BiIO (P4/nmm) | hybrid DFT (HSE06) | formation energy per atom -0.9 eV/atom
SrIr2Zn9 (I41/amd), (110) surface | the study of adsorption in HSE06 (starting from r2SCAN's structures) | adsorption energy E_ads of OH calculated with the HSE06 hybrid functional -1.05 eV | chlorine adsorption energy calculated with the HSE06 hybrid functional -1.89 eV | HSE06 adsorption energy of Cl relative to that of OH -0.842 eV
BaMg2O3 (Immm), nonmagnetic calculation | DFT (r2SCAN) | density ρ 4.90 g cm⁻³ | cohesive energy per atom 5.19 eV/atom
In2MgPr3 (P-3m1) | DFT (r2SCAN) (remark: 4f moments left out) | magnetic moment 0.0 Bohr magnetons per atom